Calculated properties

I₄LiNa₃ (101̄0) (R3̄m), 6.5 Å thick layer
functional: WC
remark: doubtful: it includes the strain energy of another functional's geometry
surface energy per unit area: 0.28 J/m2

AlBN₂, slab cut parallel to the (112̄0) plane, approximately 7 Å thick, {110} in cubic notation, with scandium replacing the outermost aluminum
functional: PBEsol
average nearest-neighbour interatomic distance: 1.614 angstrom
thickness between the outermost atoms: 6.466 angstrom
first-neighbor distance from a substitutional site to the film's host atoms: 1.989 angstrom

S₅Se₃TiZr₃ (P3m1)
functional: PBEsol
calculated maximum bandgap in the neighbourhood of the Fermi energy: 0.201 eV
calculated energy separation between the highest filled and lowest empty states: 0.201 eV

AlAsGaSb (Pmm2), Cd-on-Ga substitution, 1 out of 8
functional: PBE+D3
remark: doubtful: it includes the strain energy of another functional's geometry
substitution energy E_sub: 0.74 eV

ZrSn2Se5S, sheet
functional: MACE-MPA-0+D3(BJ) (machine-learned potential)
E_f: -0.63 eV per atom

rocksalt GdN (001), 9.8 Å thick layer
functional: LDA
surface energy per unit area: 1.10 J/m2

In5AlN4As2 (Cm)
functional: PET-MAD-S 1.6 (machine-learned potential)
Hill-averaged shear modulus GH: 40.42 GPa
Young's modulus (Voigt–Reuss–Hill average): 106.9 GPa
highest Γ-point phonon frequency of the simulation cell: 669.3 cm⁻¹

zinc-blende SnC (F-43m)
functional: HSE06@PBE
calculated minimum direct band gap: 1.586 eV

Fe2CoCu (Pmmm), (110) surface, 6.0 Å film
functional: LDA
average nearest-neighbour interatomic distance: 2.391 angstrom
z_max − z_min of the slab's atomic positions: 4.136 angstrom
shortest interatomic distance d_min: 2.339 angstrom

WMoS2Te2 (Cm), sheet, 1 layer
functional: vdW-DF-C09
reciprocal of the direction-averaged inverse hole effective mass: 5.259 m₀

Ge5Si3 (P3m1), neutral Si vacancy (site 2 of 3), 32-atom cell
functional: PBE
total magnetization of the cell: 0.001 μB
maximum site-projected spin moment: 0.000 μB

ScAl2N3 (P3m1), neutral N vacancy (next to 1 Al and 3 Sc), 24-atom cell
functional: PBEsol
remark: doubtful: the moment doesn't fit the electron count, so bands are partly filled on this k-mesh
calculated maximum bandgap in the neighbourhood of the Fermi energy: 0.824 eV
calculated energy separation between the highest filled and lowest empty states: 0.000 eV

YTaMoW3 (R3m)
functional: MACE-MPA-0 (machine-learned potential)
vt (polycrystal): 2.199 km s⁻¹
Debye temperature from elastic constants: 278.1 K

HgMg₂SeTe₃Zn (Pm)
functional: r2SCAN+D3(BJ)
remark: doubtful: it includes the strain energy of another functional's geometry
formation energy referenced to the Pm phases of Mg₂Hg₂SeTe₃ and Mg₂Zn₂SeTe₃: 7.055 meV per atom

scheelite-type O₄VY
functional: PBE
direction-averaged optical dielectric constant: 4.967
mean long-wavelength refractive index: 2.229
linear birefringence (e-ray index minus o-ray index): -0.109
experiment: O4VY (tetragonal, I41/amd): refractive index 2.1 (single crystal, average index), size of the birefringence 0.23 (single crystal, at 589 nm)

CGe₇Mg₇N₁₃ (R3)
functional: HSE06
calculated maximum bandgap in the neighbourhood of the Fermi energy: 2.162 eV
calculated energy separation between the highest filled and lowest empty states: 0.956 eV
maximum site-projected spin moment: 0.360 μB

Cd₂SeTe (P4̄m2)
functional: PBE0@PBE
calculated band gap: 1.82 eV

BIr₆NbSc (F4̄3m), Sn-on-Nb substitution, 1 out of 4
functional: PBE
average DOS within approximately ±0.4 eV of the Fermi level: 0.384 states/eV per atom

M'-type O₄TaY (010), 10.8 Å thick layer
functional: PBEsol
ionisation energy: 7.63 eV

Ni₃PtSi₄ (Pm), neutral Pt-on-Ni antisite (site 3 of 3), relative to the pure elements, supercell of 32 atoms
functional: r2SCAN
energy of formation: -0.39 eV

ClFLi₂ (110) (P4/mmm), 7.1 Å thick layer
functional: PBEsol
surface energy per unit area: -0.05 J/m2

Ba2Ca5 (C2/m)
functional: PET-OMat-S (machine-learned potential)
remark: without LO-TO splitting
top zone-centre optical mode: 141 cm⁻¹

AuNi₂TiZn₂ (110) (P4mm), 6.3 Å thick layer
functional: revPBE
average DOS within approximately ±0.2 eV of the Fermi level: 0.638 states/eV per atom

Ge₄Si (Cm), Ga-on-Ge substitution (site 1 of 8), 1 out of 24
functional: PBE
remark: doubtful
substitution energy E_sub: 0.19 eV

trigonal Te (0001) (P3₁21), 7.9 Å thick layer
functional: PBEsol
remark: doubtful: it includes the strain energy of another functional's geometry
surface energy per unit area: 0.69 J/m2

CGe₃Si₄ (R3m), Co-on-Si substitution (site 2 of 2), doped at 1 in 16, biaxially strained by +3% in the (111) plane
functional: PBEsol
substitution energy E_sub: 0.51 eV

S₂Se₂SnTi (P3m1), neutral S-on-Sn antisite, relative to the pure elements, supercell of 24 atoms
functional: rev-vdW-DF2
energy of formation: 1.95 eV

InGa5N6 (P3m1)
functional: PBEsol
calculated maximum bandgap in the neighbourhood of the Fermi energy: 0.672 eV
calculated energy separation between the highest filled and lowest empty states: 0.672 eV

CuSbSr (112̄0) (P6₃/mmc), 8.9 Å thick layer
functional: PBE
remark: doubtful: it includes the strain energy of another functional's geometry
surface energy per unit area: 0.74 J/m2

CGe₂O₂ (I4̄m2)
functional: PBE+D3(BJ)
bulk modulus B0: 66 GPa

ilmenite-type MnNiO₃ (0001), 4.6 Å thick layer
functional: PBE
remark: not the ground state; doubtful
E_vac − E_CBM: 5.16 eV

Ga₂In₂S₃Te (Cm), nanosheet, 2-layer slab
functional: HSE06@PBE
ionisation energy: 5.82 eV